Computed values

[r²SCAN+D4] MgCu2-type ZrV2 (remark: in its own antiferromagnetic order): net magnetic moment = 0.0 μB/atom
[revPBE] paramelaconite (Cu4O3) (remark: in its own antiferromagnetic order): net magnetic moment = 0.0 μB/atom
[HSEsol] ZrIr (Pm-3m): net magnetic moment = 0.2 μB/atom
[r²SCAN+D4] NiCr2O4 (Fd-3m) (remark: in its own antiferromagnetic order): net magnetic moment = 0.0 μB/atom; vs lab value: saturation moment per atom = 0.0457 μB (spinel)
[r2SCAN] GdIn3 (Pm-3m) (remark: in its own antiferromagnetic order): net magnetic moment = 0.0 μB/atom
[revPBE] C15 CePt2: net magnetic moment = 0.3 μB/atom
[r²SCAN+D3] YNi2B2C (I4/mmm): net magnetic moment = 0.0 μB/atom
[PBE0] Mn3Si (Fm-3m): net magnetic moment = 0.9 μB/atom
[BLYP] A15-type V3Ge: net magnetic moment = 0.0 μB/atom
[r²SCAN+rVV10] Na2Ti2Sb2O (I4/mmm) (remark: in its own antiferromagnetic order): net magnetic moment = 0.0 μB/atom
[r2SCAN] Eu3Sb4S9 (Pnma): net magnetic moment = 1.3 μB/atom
[r²SCAN0] C15 ZrZn2 (Fd-3m): net magnetic moment = 0.4 μB/atom; vs lab value: saturation moment per atom = 0.04 μB (0 K, sample A)
[BLYP] spinel ZnMn2O4 (remark: in its own antiferromagnetic order): net magnetic moment = 0.0 μB/atom
[revPBE+D3] FeAl2O4 spinel (remark: D3 may have made this false; in its own antiferromagnetic order): net magnetic moment = 0.0 μB/atom
[vdW-DF2] Cr2GeC MAX phase (P6_3/mmc) (remark: in its own antiferromagnetic order): net magnetic moment = 0.0 μB/atom
[PBEsol] Fe4O5 (Cmcm) (remark: in its own antiferromagnetic order): net magnetic moment = 0.0 μB/atom
[HSEsol] B1 CrN (remark: in its own antiferromagnetic order): net magnetic moment = 0.0 μB/atom
[r²SCAN+D3] NaVSi2O6 (C2/c) (remark: in its own antiferromagnetic order): net magnetic moment = 0.0 μB/atom
[PBE] delafossite CuCrO2 (remark: in its own antiferromagnetic order): net magnetic moment = 0.0 μB/atom
[BLYP] FeO (Fm-3m) (remark: in its own antiferromagnetic order): net magnetic moment = 0.0 μB/atom
[BEEF-vdW] Mo2S3 (P2_1/m): net magnetic moment = 0.0 μB/atom
[vdW-DF2] LaFeO3 perovskite (Pnma) (remark: in its own antiferromagnetic order): net magnetic moment = 0.0 μB/atom; vs lab value: saturation moment per atom = 0.0088 μB (orthorhombic perovskite, single crystal, in a saturating field, weak ferromagnetic moment of canted antiferromagnet)
[optB88-vdW] LuNi2B2C (I4/mmm): net magnetic moment = 0.0 μB/atom
[r²SCANh] Cu2NiSn (Fm-3m): net magnetic moment = 0.1 μB/atom
[PBE0] NbFeSb (F-43m): net magnetic moment = 0.0 μB/atom
[BLYP] sursassite (Mn2Al3Si3O11(OH)3) (remark: in its own antiferromagnetic order): net magnetic moment = 0.0 μB/atom
[HSE06+D3] tetragonal Mo5Si3 (I4/mcm): net magnetic moment = 0.0 μB/atom
[AM05] zircon-type YbVO4: net magnetic moment = 0.2 μB/atom
[PBE] orthorhombic CuFe2S3 (remark: in its own antiferromagnetic order): net magnetic moment = 0.0 μB/atom
[B3LYP] CsCl-type LuPd (Pm-3m): net magnetic moment = 0.0 μB/atom
[optB86b-vdW] Ce2O3 (P-3m1): net magnetic moment = 0.4 μB/atom
[PBE+D3] CuHg(SeO3)2 (P2_1/c) (remark: in its own antiferromagnetic order): net magnetic moment = 0.0 μB/atom